DFT results

We ran MACE-MPA-0 (machine-learned potential) on Sn3CuO4 (space group I4mm) (remark: doubtful: it includes the strain energy of another functional's geometry) and found that its energy of mixing from SnO and CuO in the P4/nmm structure is -5.791 meV/atom.